Computed values

Task: estimate the r2SCAN+rVV10 with HSE06 band edges result for the Lu$_2$O$_3$(100) [Ia$\bar{3}$]/BaNiF$_6$(10$\bar{1}$0) [R$\bar{3}$m] interface.
Answer: valence-band edge of Lu$_2$O$_3$ above that of BaNiF$_6$ 2.58 eV and conduction-band edge of Lu$_2$O$_3$ above that of BaNiF$_6$ 4.31 eV

Q: What does r2SCAN+rVV10 with HSE06 band edges give for the RuP$_2$(010) [Pnnm]/Cu$_2$CdSnTe$_4$(101) [I$\bar{4}$2m] interface?
A: The valence-band edge of RuP$_2$ above that of Cu$_2$CdSnTe$_4$ is -0.834 eV and the conduction-band edge of RuP$_2$ above that of Cu$_2$CdSnTe$_4$ is -0.300 eV.